Calculated properties

| Crystal | Symmetry | Case | Method | Remark | Result |
|---|---|---|---|---|---|
| the gas-phase reaction SnH3(NHtBu) → SnH3 + NHtBu | - | - | ωB97M(2)//PBE0-D3(BJ) | not checked against measurements | DH_298 (bond dissociation enthalpy) 290.4 kJ mol⁻¹ |
| dissociation of adsorbed Ta(C2H5)(CH3)3Cl into adsorbed Ta(CH3)3Cl and C2H5 on the Al-terminated Al3Ta(110) surface | - | - | harmonic transition-state theory on rev-vdW-DF2 | this method missed its lab check on barriers | base-10 logarithm of the forward reaction rate constant in s⁻¹ at 200 °C 8.9; base-10 logarithm of the forward reaction rate constant in s⁻¹ at 300 °C 9.5; base-10 logarithm of the forward reaction rate constant in s⁻¹ at 400 °C 10.0; log10(k_rev/s⁻¹) at 300 °C, per site at unit coverages -0.7 |
| ZrCl2Br⁺ + Br + 2e⁻ channel in electron ionization of gaseous ZrCl2Br2 | - | - | B2GP-PLYP-D3(BJ)//ωB97X-D3(BJ) | not checked against measurements | thermochemical onset at 0 K 12.06 eV |
| amorphous gallium zinc oxide with an atomic Ga:Zn ratio of 5:1 | - | Ga atom (neighbours O at 1.84, 1.86, 1.89, 1.96 and 2.06 Å; nearest metal Ga at 2.84 Å; 2.56 Å from the defect) at an O vacancy (charge +2; the missing O was bonded to 3 Ga; nearest metals Ga at 2.3 Å, Ga at 2.3 Å, Ga at 2.6 Å, Ga at 2.8 Å and Ga at 3.5 Å) | HSE06 ΔSCF on r²SCAN geometries | not checked against measurements; a learned potential made the glass; without the cell's charged background, about 0.2 eV higher per unit of positive charge | Ga 2p XPS binding energy shift vs. the mean over Ga atoms in the defect-free film -0.20 eV |
| wurtzite ZnO | P63mc | S on O's site next to interstitial Zn, charge +2, atom: Zn with 5 O at 2.01 to 2.51 Å, 1 S at 2.40 Å and 6 Zn at 2.46 to 2.69 Å, part of the defect | HSE06 ΔSCF on r²SCAN geometries | such values missed their lab check, which had only other elements | ΔBE(Zn 2p) vs. defect-free bulk 2.28 eV |
| alpha-quartz SiO2 | - | Pt atom occupying a Si lattice site (PtSi), charge 0, spin 1, about C2 symmetry, nucleus: Si with 4 O at 1.61 to 1.63 Å, 3.17 Å from the atom with the most spin, mean of 2 alike | PBEsol on HSE06 geometries | - | atomic spin population (Voronoi partitioning) 0.003 electrons |
| wurtzite AlN | P63mc | O on N's site next to interstitial H, charge +1, spin 1/2, about Cs symmetry, nucleus: H with 3 Al at 1.96 to 2.02 Å and 3 N at 2.08 to 2.14 Å, part of the defect and with the most spin | DD-PBE0 on HSE06 geometries | this charge is never the stable one | ¹H isotropic hyperfine coupling constant 1108 MHz; ¹H anisotropic hyperfine constant b (A∥ = a + 2b) 2.60 MHz; atomic spin population (Voronoi partitioning) 0.526 electrons |
| Ni at the Rh(111)/β-Si3N4(0001) coincidence interface | - | solute coverage 1 atom per 1.56 nm², 25:3 coincidence cell, 30° rotation, Si3N4 strained 2% and 2% | r2SCAN | not checked against measurements; an idealized interface, with no sites tried inside the Si3N4; the host has moments that may be an artifact | solute segregation energy to the free Rh fracture surface relative to a substitutional site in bulk Rh (negative if bound) -0.25 eV |
| glassy Hf2Si2O5N2 | - | reaction Hf-N + NH3 → Hf-NH2 + H-N of one molecule with one Hf-N bond, one bond chosen as representative, 2.33 Å long, coordination 6 O + 1 N at the attacked Hf and 1 Si + 3 Hf at the leaving N, angles to the bond at that N 90°, 101°, 114° | rev-vdW-DF2 on r²SCAN+rVV10 geometries | not checked against measurements; a learned potential made the glass; other bonds change too; the search is unsure in glasses with a metal; includes a lasting rearrangement of the glass | energy of the molecular precursor state relative to the gas-phase molecule plus the empty glass 0.60 eV |
| InGaZnO4 | No. 10 | vanadium atom occupying a Ga lattice site, no cation disorder, net spin moment per supercell 1 μB in charge state +1 and 2 μB in charge state 0 | r2SCAN | one charge would lose its carrier to a band; such energies were too low in their lab check | Franck-Condon photoionization energy for electron release from charge 0 0.90 eV; vertical emission energy for radiative capture of a hole by the defect in charge state 0 0.89 eV |
| bare Ru(0001) | - | reaction Hf(NMe2)4 → Hf(NMe2)3* + NMe2* (Hf(NMe2)4 = tetrakis(dimethylamido)hafnium) at a full inhibitor layer of methoxytrimethylsilane (bound by SiMe3(OMe) → SiC4H11O* + ½ H2; 2.5 per nm²), less one molecule per cell,, 1.57 nm² cell | optB88-vdW//r²SCAN+rVV10 | not checked against measurements | energy change of reaction from isolated reactants to adsorbed products -0.79 eV |
| acac adlayer on mixed Al/Rh-terminated RhAl(110) | - | 1.01 nm² cell, acac: acetylacetonate | optB88-vdW//rev-vdW-DF2 | not checked against measurements | average formation energy per adsorbate at a coverage of 1.0 nm⁻², relative to gas-phase CH4, H2O and H2 3.98 eV; average formation energy per adsorbate at a coverage of 2.0 nm⁻², relative to gas-phase CH4, H2O and H2 3.88 eV; average formation energy per adsorbate at a coverage of 3.0 nm⁻², relative to gas-phase CH4, H2O and H2 3.85 eV; average formation energy per adsorbate at a coverage of 4.0 nm⁻², relative to gas-phase CH4, H2O and H2 4.10 eV |